Calculations on Zr2CdIn (Cmmm) with r2SCAN yield a ρ_calc of 7.86 g/cm3, an energy above the convex hull of competing phases of -5 meV/atom, a cohesion energy of 4.02 eV per atom and a density of states at the Fermi level of 0.69 per eV per atom.